1. BN [P6<sub>3</sub>/mmc], layered hexagonal, shear on the (0001) plane toward [2-1-10], all other stress components held at zero: r2SCAN+rVV10 stiffness of the softest long-wavelength acoustic wave (at 8.8% shear strain) 1.6 GPa
2. heavily Mg-doped 4H-SiC (P6_3mc) with 2.78% substitution on the Si sublattice (1.3×10²¹ cm⁻³), charge-neutral periodic doping, quasicubic site bonded to 4 carbon atoms, cell fixed to the undoped r2SCAN lattice, dopant site symmetry 3m, no spin-orbit interaction: r2SCAN (remark: not checked against measurements; another form is close in energy, and other methods may prefer it) band velocity relative to the undoped band's (corrected for the array's band folding, valence band, at the level that one hole per dopant would reach) 0.84, spectral weight kept by the unfolded band (valence band, at the level that one hole per dopant would reach) 66 %, share of the band on Mg (valence band, at the level that one hole per dopant would reach) 1.4 %, share of the band on the replaced atom before doping (valence band, at the level that one hole per dopant would reach) 0.8 %
3. isolated Ni adatom on clean β-Si<sub>3</sub>N<sub>4</sub>(0001): transition-state theory on rev-vdW-DF2 with r2SCAN+rVV10's prefactor (remark: the same calculation in r2SCAN+rVV10 missed its lab check on barriers; functionals disagree on its spin; the surface is metastable, as it has a lower form) rate per path of hopping in the easiest direction (25 °C) 3.2e-14 s⁻¹, rate per path of hopping in the easiest direction (100 °C) 5.9e-09 s⁻¹, rate per path of hopping in the easiest direction (250 °C) 0.0059 s⁻¹, rate per path of hopping in the easiest direction (400 °C) 13 s⁻¹
4. romarchite (SnO), O vacancy defect, overall spin moment 0 μB when the defect charge is +2, 1 μB when it is +1: HSE06 (remark: one charge is never the lowest (negative U); such values missed their lab check) relaxation energy (charge +2, from the geometry of charge +1) 0.63 eV, Huang Rhys factor (charge +2, from the geometry of charge +1) 32, effective phonon energy (charge +2, along the +2/+1 configuration coordinate) 16 meV, effective phonon energy (charge +1, along the +2/+1 configuration coordinate) 16 meV
5. HfO<sub>2</sub> with an interfacial layer of SiO<sub>2</sub> on Si<sub>0.75</sub>Ge<sub>0.25</sub>(001) strained to match silicon, interstitial H (charge +1; 2.8 Å into the amorphous SiO2 from the SiO2/HfO2 interface nearest the channel's lower face; nearest its centre are H at 0.0 Å, O at 1.0 Å and O at 1.8 Å) in a stack: PBEsol on HSE06 geometries (remark: atoms' shifts narrowly missed their lab check; one small model of the interface; the alloy is an ordered stand-in) initial-state Si 2p binding-energy shift caused by the defect (one atom 2.8 Å from the defect's centre) 0.48 eV, initial-state Hf 4f binding-energy shift caused by the defect (one atom 2.8 Å from the defect's centre) 0.61 eV, initial-state O 1s binding-energy shift caused by the defect (one atom 2.9 Å from the defect's centre) 0.32 eV, initial-state O 1s binding-energy shift caused by the defect (mean over 2 atoms 3.1 Å from the defect's centre, the lower in value of 2 sorts there) 0.30 eV, initial-state O 1s binding-energy shift caused by the defect (one atom 3.1 Å from the defect's centre, the higher in value of 2 sorts there) 0.37 eV, initial-state O 1s binding-energy shift caused by the defect (one atom 3.3 Å from the defect's centre, the lower in value of 2 sorts there) 0.49 eV
6. S substituting for Rh at the Σ3 (112)[1-10] symmetric tilt grain boundary in RhAl with the CsCl structure, area per solute atom of 0.87 nm²: RPBE (remark: not checked against measurements) segregation energy from a substitutional site in bulk RhAl (negative if bound) (most stable site) -1.20 eV
7. a-InGaZnO (In:Ga:Zn = 1:1:2), O atom (bonded to 1 Ga and 3 Zn; 3.55 Å from the defect) at two interstitial H from a split H2 (charge 0; as one H on metal and a hydroxyl; the metals nearest to either H are Zn at 1.6 Å, Zn at 2.5 Å, In at 2.6 Å, In at 2.6 Å and In at 2.8 Å): HSE06 on r2SCAN geometries (remark: such values missed their lab check; a learned potential made the glass; the sign means little, as η is near 1) quadrupole coupling C_Q of ¹⁷O 1.13 MHz
8. Ru [P6<sub>3</sub>/mmc], ordered alloy with Si substituting for 1 of 16 Ru atoms, cell formula Ru<sub>15</sub>Si, SG P-6m2, charge 0, tensile axis [0001], other σ<sub>ij</sub> = 0: r2SCAN (remark: run without spin, though a magnetic state lies lower at the highest stress) true tensile stress (at 11.2% tensile strain) 36.6 GPa, true tensile stress (at 12.5% tensile strain) 35.8 GPa, true tensile stress (at 15% tensile strain) 34.1 GPa
9. a-InGaZnO (In:Ga:Zn = 2:3:1), In atom (bonded to 7 O at 2.12 to 2.52 Å), pristine, quenched model 8: r2SCAN with semicore states (remark: such values missed their lab check, which had only other elements; a learned potential made the glass) quadrupole coupling C_Q of ¹¹⁵In 148 MHz
10. O vacancy with added H and F near the interface of HfO2/SiO2 on Si(001), d = 0.1 Å from interface 1 (upper Si(001)/a-SiO<sub>2</sub> interface) into amorphous SiO<sub>2</sub>: HSE06 (remark: one site in one model; not checked against measurements) binding energy (positive if bound) relative to a free H atom and a free F atom (charge 0 before and after) 7.05 eV, binding energy (positive if bound) relative to a free H atom and a free F atom (Fermi level at the VBM of Si) 7.05 eV, binding energy (positive if bound) relative to a free H atom and a free F atom (Fermi level at mid-gap of Si) 7.05 eV, binding energy (positive if bound) relative to a free H atom and a free F atom (Fermi level at the CBM of Si) 7.05 eV
11. m-ZrO<sub>2</sub>, substitutional Cl on the O site, O sublattice position coordinated by 3 Zr atoms, mean separation 2.09 Å, total spin magnetization 0 μB (charge state +3), 1 μB (charge state +2), metastable state of the +2 defect: HSE06 (remark: it has rearranged away from the named sites; the same atoms are lower as another defect; one charge is never the lowest (negative U); such values missed their lab check) relaxation energy (charge +2, from the geometry of charge +3) 3.51 eV
12. F-terminated Si(100)-(2×1) (one F per dimer atom), etch step (*Si)2(*SiF)SiF + F(g) → (*Si)2SiF2 + *SiF• (F• breaking the Si-Si dimer bond; biaxially strained by -2%), 1.14 nm² surface cell: RPBE//r2SCAN+rVV10 (remark: not checked against measurements) reaction energy (from the separated reactants to the product) -3.50 eV
13. hydroxylated monoclinic HfO2(001), with 7.6 bridging OH per nm², then modified (OH replaced by Cl: 5.7 per nm²), recoil ejection of HfCl from the surface, kick along the outward normal to the group HfCl as a whole with ligands that it shared with its neighbours, which has 4 Hf-O, 1 Hf-Cl and 1 Cl-Hf bonds to the surface and whose Hf lies 2.52 Å below the highest atom, 1.06 nm² cell at 0 K: r2SCAN+rVV10 on r2SCAN geometries (remark: not checked against measurements) frozen-atom removal energy (to take neutral HfCl far away with every atom frozen) 19.64 eV
14. amorphous SiO<sub>2</sub> surface model (OH coverage = 4.1 nm⁻²), band of the O-H stretch of weakly hydrogen-bonded OH bonded to Si (one mode per cell) at the reacting site after the step O-H* + (O)2Hf(C5H5)(NMe2)* → (O)3Hf(C5H5)* + HNMe2 (earlier: HfCp(NMe2)3 binds at O-H and loses NMe2 as HNMe2, then the grafted group loses NMe2 as HNMe2 to another O-H), cell area 1.5 nm²: PBEsol (remark: not checked against measurements; one small patch, and a learned potential made the glass; the product may have lower forms; rough, from few k-points) infrared intensity (per cell, summed over both in-plane directions) 200 km/mol
15. amorphous In-Ga-Zn oxide (In:Ga:Zn = 4:1:1), In atom (with a share of the trapped electrons; neighbours O at 2.13, 2.19, 2.21 and 2.24 Å; nearest metal In at 2.87 Å; 4.19 Å from the defect) at interstitial H (charge -1; as a hydroxyl; nearest metals In at 2.5 Å, In at 2.5 Å, Zn at 2.5 Å, In at 2.8 Å and In at 3.0 Å): HSE06 on r2SCAN geometries (remark: such values missed their lab check, which had only other elements; a learned potential made the glass; metals trap two of the electrons, and in HSE06 such forms are almost never as stable as charge +1; includes a lasting rearrangement of the glass; the sign means little, as η is near 1) quadrupole coupling C_Q of ¹¹⁵In -136 MHz, field-gradient asymmetry η 0.89
16. a shorted capacitor of wurtzite Al0.67Sc0.33N (0001) between Ti-ended TiN(111) electrodes, 8 cation planes thick, ordered alloy with zigzag chains of the rarer cation, rock-salt TiN strained to fit the film, single domain, with 1/3 F added for each outermost cation at its top interface, polarized away from the top interface, at the interface that the polarization points away from: r2SCAN+rVV10 (remark: not checked against measurements; the electrode is strained by up to 5.6%; an interface reacted; the film reconstructed here) areal density of contacts from the film's N to the electrode's Ti 32.6 per nm², shortest length of contacts from the film's N to the electrode's Ti 2.04 Å, mean length of contacts from the film's N to the electrode's Ti 2.15 Å, areal density of contacts from the film's F to the electrode's Ti 10.9 per nm², shortest length of contacts from the film's F to the electrode's Ti 2.12 Å, mean length of contacts from the film's F to the electrode's Ti 2.15 Å
17. amorphous InGaZnO4 with 6.9 OH per nm², band of the bend of OH bonded to two Zn (mixed with the bend of OH bonded to Ga and Zn; the higher in wavenumber of 2 such; 2 modes per cell) at the reacting site after the step O-H* + O-AlCl2* → (O)2AlCl* + HCl (earlier: AlCl3 monomer binds at O-H and loses Cl as HCl), 1.2 nm² cell: PBEsol (remark: not checked against measurements; one small patch, and a learned potential made the glass; other bonds also changed, which the equation doesn't show; the product may have lower forms) infrared intensity (per cell, field normal to the surface) 35 km/mol
18. 4H-SiC [P63mc], Be on Si's site next to vanadium (V, which isn't a vacancy) on Si's site, 4H polytype, charge -2, spin 1/2, on the hexagonal site of Si and the quasi-cubic site of Si, about Cs symmetry, nucleus: V with 4 C at 1.85 to 2.09 Å, part of the defect and with the most spin: DD-PBE0 on HSE06 geometries (remark: transition-metal guests' couplings missed their lab check; the orbital term is left out, and may be large) isotropic ⁵¹V hyperfine coupling a -81.6 MHz, axial ⁵¹V hyperfine coupling b (A∥ = a + 2b) -90.1 MHz
19. interstitial Re in amorphous W<sub>50</sub>Si<sub>20</sub>N<sub>30</sub>, initially placed in the largest voids and relaxed, averaged over sites: RPBE on r2SCAN geometries (remark: not checked against measurements; a learned potential made the glass; an estimate, as the glass settled further at some sites) solution energy (against bulk Re) 0.97 eV
20. restructured clean β-Ga<sub>2</sub>O<sub>3</sub>(010) after a surface uptake of 7.3 HBr nm⁻², removal of one surface atom as GaBr3(g), 1.37 nm² surface cell: r2SCAN+rVV10 (remark: not checked against measurements; a rebuilt layer, which a real surface needn't reach; an upper bound) removal energy (at the easiest site found, with any ligands taken from the surface) 1.53 eV
21. reaction Rh(C2H4)2(acac)* → Rh(CH3C(O)CHC(CH2)O)(C2H4)2* + H* on Rh(111) precovered with 10.2 O per nm², 1.57 nm² cell, acac: acetylacetonate: r2SCAN+rVV10//rev-vdW-DF2 (remark: the same calculation in rev-vdW-DF2 missed its lab check on clean surfaces' barriers; the energy of spin polarization is rev-vdW-DF2's; any barrier to entering the layer is left out; the slab's lower magnetic state isn't used) energy of the transition state relative to the gas-phase reactant -0.68 eV
22. hexagonal La2O3 [P-3m1], Ge on La's site next to interstitial O, charge -1, on the O site with 4 La at 2.37 to 2.45 Å: r2SCAN (remark: such values missed their lab check) initial-state O 1s binding-energy shift from the perfect crystal (mean over 3 atoms 1.8 Å from the defect's centre) 0.67 eV, initial-state O 1s binding-energy shift from the perfect crystal (one atom 2.3 Å from the defect's centre) -0.31 eV, initial-state O 1s binding-energy shift from the perfect crystal (one atom 2.7 Å from the defect's centre) -0.14 eV, initial-state O 1s binding-energy shift from the perfect crystal (mean over 2 atoms 3.8 Å from the defect's centre) -0.44 eV, initial-state O 1s binding-energy shift from the perfect crystal (one atom 5.1 Å from the defect's centre) -0.43 eV
23. reaction Cu(hfac)2(g) + 21/4 O3(g) → Cu(s) + 5/2 CF4(g) + 7/4 CO2(g) + 23/4 CO(g) + 21/4 O2(g) + 2 HF(g), hfac: hexafluoroacetylacetonate: ωB97M-V with measured sublimation enthalpies (remark: this method missed its lab check) reaction enthalpy at 298 K -20.38 eV
24. ZrHfO<sub>4</sub> [Pc], Al-F pair (Al<sub>Hf</sub>–F<sub>O</sub>), polar orthorhombic phase, Hf and Zr in alternate (001) planes, charge -1, spin 1/2, on the O site with 2 Hf and 1 Zr at a mean 2.11 Å, about C1 symmetry, nucleus: Zr with 7 O at 2.04 to 2.30 Å, 3.55 Å from the atom with the most spin: PBEsol on HSE06 geometries (remark: hardly checked against measurements for such a metal; the orbital term is left out, and may be large; the isotropic part lacks core polarization) axial ⁹¹Zr hyperfine coupling b (A∥ = a + 2b) 0.58 MHz